Computed values

| Formula | Symmetry | Case | Functional | Remark | top zone-centre optical mode [1/cm] |
|---|---|---|---|---|---|
| hexagonal close-packed elemental ruthenium | - | +1% biaxial strain in the (0001) plane, other dimensions held | optB88-vdW | without LO-TO splitting | 245 |
| fluorite-type cobalt disilicide | Fm3̄m, cubic | - | GFN1-xTB (tight binding) | without LO-TO splitting | 337 |